Co2HoSi2 (I4/mmm) by PBE => shear modulus 96 GPa, Young's modulus 237 GPa
Co6HfYB4 (P6/mmm), spin-restricted by r²SCAN => shear modulus 151 GPa, Young's modulus 376 GPa
Mn2Ni3RuGa2 (R3m) by r²SCAN => shear modulus 79 GPa, Young's modulus 205 GPa
V2NdBaO6 (Fm-3m), spin-restricted by PBE => shear modulus 97 GPa, Young's modulus 247 GPa